Computed values

With HSE06 on r2SCAN geometries, we obtain for an O atom (bonded to 2 Ga and 1 Zn at 1.83 to 2.06 Å) in InGaZnO4 (amorphous, low density, 5.53 g/cm³) (defect-free, melt-quenched sample 8) (remark: such values missed their lab check; a learned potential made the glass) an electric quadrupole coupling constant C_Q of the O-17 nucleus of 5.06 MHz.